Computed values

formula & space group & system & theory & remark & result \\
\hline
HfSiO$_4$ on (001)-oriented Si & - & Si atom (bonded to 1 H at 1.48 Å and 3 Si at 2.34 to 2.38 Å; 0.6 Å into the Si from the interface) in a stack & PBEsol ΔSCF on HSE06 geometries & atoms' shifts narrowly missed their lab check; one small model of the interface; the frozen core made Si's shifts 12% too large in test molecules & Si 2p CLS vs. mean BE inside the Si -0.07 eV; initial-state component of the Si 2p chemical shift from the mean peak position inside the silicon -0.27 eV; final-state (relaxation) component of the Si 2p chemical shift referenced to the mean peak position inside the silicon 0.20 eV \\
gaseous tin tetrabromide (SnBr4) & - & Sn atom (bonded to 4 Br), molecule in isolation & r2SCAN on r2SCAN+rVV10 geometries & - & net Bader charge of the tin atom in the ground state 1.71 e; final-state Bader charge of Sn, including the core-hole charge 1.76 e \\
amorphous HfO2 with 6.7 OH per nm² & - & reaction [C2H5S]* + Hf(NMe2)4 → NMe2* + [C2H5S]Hf(NMe2)3 (Hf(NMe2)4 = tetrakis(dimethylamido)hafnium) at a full inhibitor layer of ethanethiol (bound by EtSH + OH* → C2H5S* + H2O; 3.3 per nm²), less one molecule per cell,, 1.19 nm² cell, gas at 10 Pa & transition-state theory on ωB97M-V//r2SCAN+rVV10 & not checked against measurements; an unconfirmed saddle; one patch of a glass that a learned potential made; with estimated vibrations & log10(k/s⁻¹) from the adsorbed state at 250 °C 0.4 \\
clean amorphous InGaZnO$_4$ surface & - & surface Ga atom (bonded to H and 3 O; 1.9 Å below the adsorbate-free surface's top heavy atom) beside reacted SiH3(NMe2) (split into C2H8NSi (on O and Zn) and H (on Ga)), adsorbed at a surface density of 0.86 × 10¹⁴ per cm² & r2SCAN ΔSCF on r2SCAN+rVV10 geometries & its lab check passed, but had no case like this; one small patch, and a learned potential made the glass; its calibration, in a metal, may not carry over; other products may be lower & Ga 2p3/2 binding energy (referenced to the vacuum level of the adsorbate-free surface, calibrated to one measured line) 1122.96 eV \\
amorphous oxide with a metal composition of In:Ga:Zn = 3:1:1 & - & In atom (bonded to 5 O at 2.07 to 2.20 Å), quenched sample no. 1, free of defects & r2SCAN meta-GGA & such values missed their lab check, which had only other elements; a learned potential made the glass & ¹¹⁵In NQCC (C_Q) 199 MHz; quadrupole asymmetry parameter η 0.27 \\
single gas-phase pair of neutral N and Br atoms & - & putative electronic ground state & scalar-relativistic r2SCAN & - & highest occupied molecular orbital (HOMO) energy at r = 0.9 Å -4.25 eV; highest occupied molecular orbital (HOMO) energy at r = 1 Å -4.37 eV; highest occupied molecular orbital (HOMO) energy at r = 1.1 Å -4.60 eV; highest occupied molecular orbital (HOMO) energy at r = 1.2 Å -4.88 eV; highest occupied molecular orbital (HOMO) energy at r = 1.3 Å -5.21 eV; highest occupied molecular orbital (HOMO) energy at r = 1.4 Å -5.58 eV \\
cubic TiN (titanium nitride) & Fm$\bar{3}$m & under negative hydrostatic pressure & r2SCAN meta-GGA & run without spin, though a magnetic state lies lower at the highest stress & dilatation (V − V$_0$)/V$_0$ at mean linear strain ε$_m$ = 0.8% 2.4 %; dilatation (V − V$_0$)/V$_0$ at mean linear strain ε$_m$ = 2% 6.1 %; dilatation (V − V$_0$)/V$_0$ at mean linear strain ε$_m$ = 4% 12.5 % \\
acid dissociation [Sc(OH)$_3$(H$_2$O)$_3$] ⇌ [Sc(OH)$_4$(H$_2$O)$_2$]⁻ + H⁺ in water & - & - & ωB97M-V/SMD//B3LYP-D4 with no outer waters and a literature proton hydration energy & this method missed its lab check; the method's mean absolute error on like measurements is 4.1 log units & acidity constant pK_a at 25 °C 12.8; standard molar Gibbs energy of reaction at 25 °C 73.1 kJ mol⁻¹ \\